When the band of the C-H stretch of CH2 bonded to C and N (the higher in wavenumber of 2 such; one mode per cell) at the reacting site after the step O-H* + SiMe3(NEt2) → O-SiMe2(NEt2)* + CH4 on α-cristobalite SiO2(101) with a single-silanol density of 4.9 nm⁻² (in-plane cell area of 1.6 nm²) is calculated with rev-vdW-DF2 (remark: the product may have lower forms), the avg. bond length (stretching bonds) is 1.103 Å.